First-principles data

Compound  Symmetry  Case  Theory  PKA kinetic energy at t = 407.23 fs [eV]
aluminium arsenide  F-43m, #216  Al primary knock-on atom (PKA), 144-atom simulation box at 0 K, individual trajectory at recoil energy 10.9 eV, 4 bonded As neighbours, impulse along [-1 1 0.2] at 43° to the direction towards one of them, Al atom 4.0 Å forward along the recoil axis and 0.6 Å off it  r²SCAN molecular dynamics  0.24